With r2SCAN meta-GGA, we obtain for orthorhombic Sc$_3$AlO [Cmmm] an elastic tensor component C$_{11}$ of 198 GPa, an elastic tensor component C$_{12}$ of 43.6 GPa, an elastic tensor component C$_{13}$ of 61.4 GPa, an elastic tensor component C$_{22}$ of 173 GPa, an elastic tensor component C$_{23}$ of 57.5 GPa and an elastic tensor component C$_{33}$ of 223 GPa. With r2SCAN meta-GGA, we obtain for trigonal Nb$_3$Fe$_8$Rh [P3m1] a Rh magnetic moment of 0.65 μ_B. Calculations on orthorhombic Y$_2$Pt$_5$Zn$_5$ [Pmmm] with r2SCAN meta-GGA yield a mean atoms-in-molecules (AIM) charge on Y of 1.82 e, a mean atoms-in-molecules (AIM) charge on Pt of -1.00 e and a mean atoms-in-molecules (AIM) charge on Zn of 0.28 e. With r2SCAN+rVV10, we obtain for monoclinic C$_3$H$_6$ClN$_3$ [P2$_1$/c] an effective mass of electrons along the crystallographic b axis of 2.9 m₀, an effective electron mass at 8° to the c direction of 13 m₀ and an electron effective mass at 8° from the normal to the bc plane of 36 m₀. Calculations on Ca4SiP4 [P42/nmc] with r2SCAN meta-GGA yield a cell volume per atom of 23.2 A^3/atom. Calculations on tetragonal La$_5$Sn$_2$NTe [P4/mmm] with r2SCAN+rVV10 yield a principal component of the electric field gradient at the tellurium site of -16.2 ×10²¹ V/m² and a quadrupole asymmetry parameter for tellurium of 0.00. Calculations on monoclinic C$_6$H$_{10}$ClNO [C2/c] with r2SCAN with spin–orbit coupling yield a r2SCAN gap with SOC of 4.43 eV. Calculations on MnFeNiSi [F-43m] with r2SCAN meta-GGA yield an electron occupation of the 3p subshell per silicon atom of 3.2 and a centroid of the occupied Si 3p PDOS (E$_F$ = 0) of -4.77 eV.